Calculated properties

ordered MnI1.5Br0.5 (#156) / r²SCAN+rVV10 / volume: 31.7 Å³/atom
La2Pt3Pb2Bi2 (#119) / r²SCAN+rVV10 / volume: 26.9 Å³/atom
RbRuTeO6 (#74) / r²SCAN / volume: 14.4 Å³/atom
La4Ag6O4Se5 (#139) / PBE / volume: 20.6 Å³/atom
CuNi3Sn2S8 (#44) / r²SCAN / volume: 18.2 Å³/atom
CsAlTiO4 (#12) / PBEsol / volume: 18.4 Å³/atom
Rh13Cu2 (#139) / r²SCAN / volume: 13.5 Å³/atom
La2NiRhO6 (#11) / r²SCAN+U / volume: 12.3 Å³/atom